formula; symmetry; functional; electronic dielectric permittivity ε_el (r2SCAN meta-GGA)
Sr₄SnN₄; C2/c, no. 15; DFT-r2SCAN; 5.83
SrMg₃GeN₄; Cm, no. 8; DFT-r2SCAN; 5.20